Computed values

GGA-PBEsol gives GaAl2P3 (C222) a formation energy of -0.5 eV per atom.
GGA-PBEsol gives NbAl (Cm) a formation energy of -0.2 eV per atom.
GGA-PBEsol gives Hf3ZrO8 (P-43m) a formation energy of -3.6 eV per atom.
r²SCAN+rVV10 predicts that Ba2TiMnO6 (Fm-3m) (remark: not the ground state) has a formation energy of -3.1 eV per atom.